Crystal; Case; Method; Remark; Stable charge state at the a-InGaZnO₄ VBM [e]; Stable charge state at the CBM of amorphous InGaZnO₄ [e]
an O vacancy with added 2 H near the interface of amorphous SiO2 on amorphous InGaZnO4; 0.3 Å into the amorphous SiO2 from interface 1; HISS; "one site in one model; shallow levels aren't counted; the passivant doesn't stay bonded at the defect; its depth differs with its charge"; 4; 2